4H-SiC, Si_{i} center, 4H polytype, charge +1, spin 1/2, about C1 symmetry, nucleus: Si with 4 C at 1.82 to 2.03 Å and 1 Si at 2.35 Å, 3.43 Å from the atom with the most spin
functional: PBEsol on HSE06 geometries
remark: this charge is never the stable one; probably depends on the cell's size; sensitive to the k-mesh; rough, as it's sensitive to the k-mesh; the isotropic part lacks core polarization
isotropic HFCC of ²⁹Si: -36.3 MHz
A_dip(²⁹Si) (A∥ = A_iso + 2A_dip): -5.21 MHz

Si-I, In_{Si}-C_{Si}, charge 0, spin 1/2, about Cs symmetry, nucleus: Si with 4 Si at 2.34 to 2.36 Å, 2.34 Å from the atom with the most spin, mean of 2 alike
functional: DD-PBE0 on HSE06 geometries
remark: the cell is far too small for this state; the isotropic part lacks core polarization
isotropic HFCC of ²⁹Si: -1.44 MHz
A_dip(²⁹Si) (A∥ = A_iso + 2A_dip): -3.49 MHz